DFT results

PET-OMAD-S (machine-learned potential) gives La<sub>3</sub>TeS<sub>2</sub> in No. 139 an elastic constant C<sub>44</sub> of 1.14 GPa, a maximum zone-centre phonon frequency ω<sub>max</sub> of the modelled cell of 233.6 cm-1, a ν<sub>H</sub> of 0.374, a v<sub>L</sub> (polycrystal) of 3.608 km/s, a transverse elastic wave velocity in the polycrystal of 1.618 km/s and a Debye temperature derived from elastic moduli of 180.3 K.